DFT results

When tetragonal Ir4 Ni1 (100) (I4/m, No. 87) (d_slab = 8.9 Å) is calculated with PET-OMat-S (machine-learned potential), the surface energy σ is 3.12 J m⁻².

We ran r2SCAN+rVV10+SOC on orthorhombic Hg1 Mg1 Te2 (100) (Pmn21, No. 31) (d_slab = 9.2 Å) (remark: doubtful: it includes the strain energy of another functional's geometry) and found that its surface energy σ is 0.35 J m⁻².

We ran PBEsol on tetragonal Ag4 Cu1 (110) (P4/mmm, No. 123) (d_slab = 8.0 Å) and found that its surface energy σ is 1.19 J m⁻².

We ran HSE06 on tetragonal Nb3 Ti4 (110) (I4/mmm, No. 139) (d_slab = 11.5 Å) (remark: doubtful: it includes the strain energy of another functional's geometry) and found that its surface energy σ is 1.99 J m⁻².